Computed values

With harmonic transition-state theory on r²SCAN+rVV10//rev-vdW-DF2, we obtain for the reaction Al(CH3CH(CH2)CH3)2Cl* → Al(CH3CH(CH2)CH3)2* + Cl* on Al-terminated D023-ZrAl3(110) (remark: the same calculation in rev-vdW-DF2 missed its lab check on barriers) a log10 of the forward rate constant in s⁻¹ (200 °C) of 11.2, a log10 of the forward rate constant in s⁻¹ (300 °C) of 11.5, a log10 of the forward rate constant in s⁻¹ (400 °C) of 11.7, a log10 of the backward rate constant in s⁻¹ (300 °C, per site at unit coverages) of 10.2 and a log10 of the reaction probability per collision from the gas (300 °C) of 0.0.